We ran LDA on the (311) surface of Ag (Fm-3m) (12.5 Å film) and found that its calculated bandgap energy is 0.00 eV. As measured, bulk Ag (Fm-3m) has a band gap of 0 eV (a metal, no gap).
We ran r²SCAN on InAlGaSbAs2 (C2) and found that its calculated bandgap energy is 0.52 eV.
We ran r²SCAN on orthorhombic CdZnSnO4 (Imma) and found that its calculated bandgap energy is 1.03 eV.
When a (11-20)-oriented surface of trigonal Ga2AlP3 (P3m1) (3.9 Å film) is calculated with HSE06@PBE, the calculated bandgap energy is 2.72 eV.
We ran PBE on tetragonal Zn4TeSe2O (P-42m) and found that its calculated bandgap energy is 0.00 eV.
We ran LDA on a (100)-oriented surface of orthorhombic In2GaP2As (Imm2) (8.3 Å film) and found that its calculated bandgap energy is 1.19 eV.
When the (100) surface of SnPbSeTe (P4/nmm) (8.8 Å film) is calculated with HSE06, the calculated bandgap energy is 1.04 eV.
When a free-standing 2D crystal of trigonal H2CoO2 (P-3m1) (3 layers) is calculated with rev-vdW-DF2, the calculated bandgap energy is 0.00 eV.
We ran optB86b-vdW on InGaTe2 (P63mc) and found that its calculated bandgap energy is 0.21 eV.
We ran LDA on a free-standing 2D crystal of tetragonal Fe2AsCl (P4mm) (3 layers) and found that its calculated bandgap energy is 0.00 eV.
We ran PBEsol on a (010)-oriented surface of monoclinic Ge2STe (Cm) (8.1 Å film) and found that its calculated bandgap energy is 0.91 eV.
When a free-standing 2D crystal of orthorhombic BN (Fmm2) (2 layers) is calculated with GLLB-SC, the calculated bandgap energy is 7.00 eV. When BN (hexagonal, P63/mmc) is measured, the band gap is 5.9 eV (monolayer, 298 K, approximate value).